DFT results

Q: What does DFT-PBEsol give for trigonal Sc$_3$InGa$_2$N$_6$ (space group P3m1, no. 156)?
A: The V/N is 10.8 Å3/atom.

Task: estimate the DFT-PBE result for Ge3SiO8 (space group C2) (+1.6% biaxial strain in the (010) plane, other dimensions held).
Answer: low-frequency dielectric constant 5.1